Calculated properties

non-crystalline LaAlO<sub>3</sub>, one Kr atom, energetically preferred site in one glass model, centered 2.11 Å from the nearest atom of the unperturbed network, closest approach Kr–O at 2.89 Å by r2SCAN+rVV10 (remark: not checked against measurements; a learned potential made the glass; bonds of the glass change; counted from a lower form of the glass) → insertion energy (from the gas phase, negative when bound) 0.85 eV, ZPE correction to the solution energy 0.02 eV
gas-phase dissociative electron attachment e⁻ + MgCp(OSiMe3) → MgCp⁻ + OSiMe3 by B2GP-PLYP-D3(BJ)//ωB97X-D3(BJ) (remark: not checked against measurements) → thermochemical threshold at 0 K 4.15 eV